Computed values

Q: What does r²SCAN+rVV10 give for CaMg2Mn2(CN2)5 (P-1)?
A: The crystal density is 2.87 g/cm3, the signed distance to the hull of all other phases (positive above) is 16 meV/atom and the cohesive energy is 5.61 eV atom⁻¹.

Q: What does r2SCAN give for ScAg3Hg2 (Amm2)?
A: The crystal density is 11.09 g/cm3, the cohesive energy is 2.40 eV atom⁻¹ and the DOS at the Fermi level is 0.48 per eV per atom.

Task: estimate the r2SCAN result for orthorhombic F1 Ho1 O1 (Pnma, #62).
Answer: crystal density 9.24 g/cm3 and signed distance to the hull of all other phases (positive above) 46 meV/atom
In the lab, F1 Ho1 O1 (phase not stated) shows a density of 8.4 g/cm³.

Q: What does r2SCAN give for Ti2(SO4)(OH)6 (C2/c)?
A: The crystal density is 2.45 g/cm3 and the cohesive energy is 4.65 eV atom⁻¹.

Q: What does rev-vdW-DF2 give for La3In2Se5 (Cmmm)?
A: The crystal density is 6.00 g/cm3, the signed distance to the hull of all other phases (positive above) is 196 meV/atom and the DOS at the Fermi level is 0.47 per eV per atom.

Task: estimate the r²SCAN+U result for MgFe5V6O24 (P1).
Answer: crystal density 3.51 g/cm3 and signed distance to the hull of all other phases (positive above) 31 meV/atom

Q: What does r2SCAN give for HoNi4In (Cmmm)?
A: The crystal density is 9.59 g/cm3, the signed distance to the hull of all other phases (positive above) is 75 meV/atom and the DOS at the Fermi level is 0.62 per eV per atom.

Task: estimate the r2SCAN result for monoclinic B4 Ba2 O11 Sc2 (C2/c, #15).
Answer: crystal density 4.14 g/cm3, signed distance to the hull of all other phases (positive above) -4 meV/atom and cohesive energy 6.75 eV atom⁻¹

Task: estimate the r2SCAN result for CsCl-type IrAl.
Answer: crystal density 13.58 g/cm3, signed distance to the hull of all other phases (positive above) -130 meV/atom, cohesive energy 6.40 eV atom⁻¹ and DOS at the Fermi level 0.18 per eV per atom
In the lab, it shows a density of 13.709 g/cm³ (X-ray).

Task: estimate the r2SCAN result for triclinic Na$_{3}$LiWO$_{5}$ (sodium lithium tungsten oxide) (P$\bar{1}$, #2).
Answer: crystal density 4.98 g/cm3, signed distance to the hull of all other phases (positive above) -2 meV/atom and cohesive energy 4.93 eV atom⁻¹

Task: estimate the r2SCAN result for cubic YWN$_{3}$ (yttrium tungsten nitride) (Ia$\bar{3}$, #206).
Answer: crystal density 7.81 g/cm3, signed distance to the hull of all other phases (positive above) 53 meV/atom and cohesive energy 6.46 eV atom⁻¹

Q: What does r2SCAN give for monoclinic Bi$_{2}$Zr$_{6}$O$_{15}$ (bismuth zirconium oxide) (Pc, #7)?
A: The crystal density is 6.82 g/cm3, the signed distance to the hull of all other phases (positive above) is 35 meV/atom and the cohesive energy is 6.71 eV atom⁻¹.

Q: What does r2SCAN give for hexagonal Cs1 Lu1 N6 Sc2 Zr2 (P6$_{3}$/mmc, #194)?
A: The crystal density is 6.66 g/cm3, the signed distance to the hull of all other phases (positive above) is 25 meV/atom and the cohesive energy is 6.20 eV atom⁻¹.

Q: What does r²SCAN+U give for monoclinic Ti$_{10}$O$_{13}$ (titanium oxide) (C2/m, #12)?
A: The crystal density is 4.61 g/cm3 and the signed distance to the hull of all other phases (positive above) is 34 meV/atom.

Task: estimate the r²SCAN+rVV10 result for rhombohedral ThMo$_{6}$Se$_{8}$ (thorium molybdenum selenide) (R$\bar{3}$, #148).
Answer: crystal density 7.78 g/cm3, signed distance to the hull of all other phases (positive above) -1 meV/atom and cohesive energy 5.13 eV atom⁻¹

Task: estimate the r2SCAN result for tetragonal ordered Mg$_{0.2}$Zn$_{0.8}$Co$_{2}$Si (P4/mmm, #123).
Answer: crystal density 7.62 g/cm3, signed distance to the hull of all other phases (positive above) 19 meV/atom, cohesive energy 4.17 eV atom⁻¹ and DOS at the Fermi level 0.25 per eV per atom

Task: estimate the r²SCAN+U result for cubic Ba$_{2}$CdCrO$_{6}$ (barium cadmium chromium oxide) (Fm$\bar{3}$m, #225).
Answer: crystal density 6.52 g/cm3

Task: estimate the HSEsol result for monoclinic Al1 Cu16 Sc8 Te32 Y7 (C2/m, #12).
Answer: crystal density 6.01 g/cm3 and signed distance to the hull of all other phases (positive above) 38 meV/atom

Q: What does vdW-DF3-opt2 give for 3R-NbS$_{2}$ (R3m, #160)?
A: The crystal density is 4.55 g/cm3, the signed distance to the hull of all other phases (positive above) is 10 meV/atom and the DOS at the Fermi level is 0.94 per eV per atom.
In the lab, NbS2 (R3m) shows a density of 4.4 g/cm³ (rhombohedral, 298 K).

Q: What does PBEsol give for hexagonal H2 La1 Os1 Si1 (P6$_{3}$/mmc, #194)?
A: The crystal density is 8.88 g/cm3 and the DOS at the Fermi level is 0.43 per eV per atom.

Q: What does r²SCAN+rVV10 give for triclinic ordered Ba$_{1.5}$Sr$_{0.5}$C$_{3}$ (P1, #1)?
A: The crystal density is 4.86 g/cm3, the signed distance to the hull of all other phases (positive above) is 14 meV/atom and the cohesive energy is 5.64 eV atom⁻¹.

Q: What does r2SCAN give for rhombohedral CaSnF$_{6}$ (calcium tin fluoride) (R$\bar{3}$, #148)?
A: The crystal density is 3.33 g/cm3, the signed distance to the hull of all other phases (positive above) is -90 meV/atom and the cohesive energy is 4.62 eV atom⁻¹.

Task: estimate the r2SCAN result for rhombohedral BaSnO$_{3}$ (barium tin oxide) (R$\bar{3}$, #148).
Answer: crystal density 6.23 g/cm3, signed distance to the hull of all other phases (positive above) 111 meV/atom and cohesive energy 5.09 eV atom⁻¹
Experiment gives BaSnO3 (Pm-3m) a density of 7.23 g/cm³ (calculated from lattice parameter).

Task: estimate the r²SCAN+U result for monoclinic CuV$_{2}$O$_{6}$ (copper vanadium oxide) (C2/c, #15).
Answer: crystal density 3.70 g/cm3 and signed distance to the hull of all other phases (positive above) 9 meV/atom

Q: What does r2SCAN give for rhombohedral Ti$_{4}$Hg$_{2}$InC$_{3}$ (titanium mercury indium carbide) (R3m, #160)?
A: The crystal density is 8.30 g/cm3, the signed distance to the hull of all other phases (positive above) is 42 meV/atom, the cohesive energy is 5.17 eV atom⁻¹ and the DOS at the Fermi level is 0.39 per eV per atom.

Task: estimate the r2SCAN result for monoclinic Lu$_{2}$O$_{3}$ (C2/m, #12).
Answer: crystal density 10.28 g/cm3, signed distance to the hull of all other phases (positive above) 43 meV/atom and cohesive energy 7.25 eV atom⁻¹
When Lu2O3 (cubic, Ia-3) is measured, the density is 9.41 g/cm³ (298 K).

Task: estimate the r²SCAN+rVV10 result for rhombohedral GaHfSe$_{3}$ (gallium hafnium selenide) (R$\bar{3}$, #148).
Answer: crystal density 6.54 g/cm3, signed distance to the hull of all other phases (positive above) 120 meV/atom and cohesive energy 4.64 eV atom⁻¹

Q: What does PBEsol give for orthorhombic intermetallic MgNiIr (Imma, #74)?
A: The crystal density is 10.61 g/cm3, the signed distance to the hull of all other phases (positive above) is 18 meV/atom and the DOS at the Fermi level is 0.74 per eV per atom.

Task: estimate the r2SCAN result for monoclinic BaCuSi (barium copper silicide) (C2/m, #12).
Answer: crystal density 4.90 g/cm3, signed distance to the hull of all other phases (positive above) -1 meV/atom, cohesive energy 3.91 eV atom⁻¹ and DOS at the Fermi level 0.55 per eV per atom

Task: estimate the PBEsol result for cubic Rh$_{3}$In$_{2}$P (rhodium indium phosphide) (P4$_{1}$32, #213).
Answer: crystal density 10.15 g/cm3, signed distance to the hull of all other phases (positive above) 122 meV/atom and DOS at the Fermi level 0.16 per eV per atom

Task: estimate the r²SCAN+rVV10 result for CsIr2Si2 (I4/mmm) (no spin).
Answer: crystal density 8.04 g/cm3, cohesive energy 5.57 eV atom⁻¹ and DOS at the Fermi level 0.494 per eV per atom

Task: estimate the HSE06 result for rhombohedral Cr$_{11}$V$_{4}$O$_{24}$ (chromium vanadium oxide) (R3, #146).
Answer: crystal density 5.01 g/cm3 and signed distance to the hull of all other phases (positive above) 37 meV/atom